crystal & symmetry & method & result \\
\hline
Ca$_2$GaO$_6$Sb & #14 & DFT (r2SCAN) & DOS effective mass m$_d$* of the conduction band 0.46 m_e; N$_C$ (300 K) 7.9e+18 cm⁻³; CB1–CB2 separation 2.30 eV; valence-band hole effective mass 2.9 m_e; hole DOS mass m$_{dh}$ 4.6 m_e; N$_v$ at 300 K 2.5e+20 cm⁻³ \\
C$_9$H$_5$NO$_3$ & #60 & r2SCAN+rVV10 & DOS effective mass m$_d$* of the conduction band 5.9 m_e; N$_C$ (300 K) 3.6e+20 cm⁻³; CB1–CB2 separation 0.00 eV; valence-band hole effective mass 17 m_e; hole DOS mass m$_{dh}$ 15 m_e; N$_v$ at 300 K 1.4e+21 cm⁻³ \\
C$_{17}$H$_{14}$O$_2$ & #9 & r2SCAN+rVV10 & m$_e$* 7.20 m_e \\
Ca2PtAu & P21/m & DFT (r2SCAN) & ε$_1$ at 633 nm 4.8; imaginary part of the relative permittivity at 633 nm 15 \\
O$_{13}$Se$_3$Sr$_2$V$_2$ & #14 & r2SCAN shifted to the HSE06 gap & RI (long-wavelength limit) 1.90; high-frequency dielectric constant 3.61; index of refraction at 589 nm 1.95; long-wavelength refractive-index anisotropy 0.127; Δn(589 nm) 0.142; V-number 27 \\
Cl$_6$CsRbTh & #163 & hybrid DFT (HSE06) & calculated bandgap 6.6 eV \\
C$_{15}$H$_{11}$NO$_2$ & #4 & r2SCAN+rVV10 & mean net atomic charge of C from Bader analysis 0.19 e; mean net atomic charge of H from Bader analysis 0.07 e; mean net atomic charge of O from Bader analysis -1.19 e; mean net atomic charge of N from Bader analysis -1.31 e \\
Ba$_2$Ge$_3$Pt$_4$Zn & #115 & DFT (r2SCAN) & absorptive part of the interband relative permittivity at 3 eV 8.6; absorptive part of the interband relative permittivity at 5 eV 6.0 \\